Calculated properties

amorphous SiO2 with 4.1 OH per nm², band of the symmetric Si-O stretch of OH bonded to Si (one mode per cell) at the reacting site before the step O-H* + (O)2Hf(NEtMe)2* → (O)3Hf(NEtMe)* + HNEtMe (earlier: Hf(NEtMe)4 binds at O-H and loses NEtMe as HNEtMe, then the grafted group loses NEtMe as HNEtMe to another O-H), 1.5 nm² cell by DFT (PBEsol) (remark: not checked against measurements; one small patch, and a learned potential made the glass) => infrared intensity (per cell, field normal to the surface) 24 km/mol